compound, case, functional, remark, vibrational frequency of S in the fixed host (lowest of three modes) [cm⁻¹], vibrational frequency of S in the fixed host (middle of three modes) [cm⁻¹], vibrational frequency of S in the fixed host (highest of three modes) [cm⁻¹]
sulfur interstitial in the subsurface region of Ti(0001), "1.9 S/nm², most stable site at depth ≤ 2.15 Å", rev-vdW-DF2, "magnetic, but relaxed without spin", 291, 326, 376
one additional S atom incorporated in an amorphous Ru50Ta50 matrix, "in one cell, at the most stable site, with nearby atoms Ta 2.38, Ru 2.39, Ta 2.40, Ta 2.54, Ta 2.57, Ru 2.58, Ta 2.74, Ta 2.85 Å away", DFT-r2SCAN, a learned potential made the glass, 229, 300, 424